Computed values

| Compound | Symmetry | Theory | Remark | Highest phonon wavenumber at q = 0 (without LO–TO splitting) [cm⁻¹] |
|---|---|---|---|---|
| Pmnb Li₂MnSiO₄ | - | r²SCAN+U | without LO-TO splitting | 970 |
| Ba1 Bi1 Mg2 Sb1 | P3m1, trigonal | r²SCAN+rVV10 | without LO-TO splitting | 241 |
| N4 Sr3 W1 | Pmn2₁, orthorhombic | r2SCAN | without LO-TO splitting | 882 |
| Ag1 Sb3 Zr5 | P6₃/mcm, hexagonal | r2SCAN | without LO-TO splitting | 254 |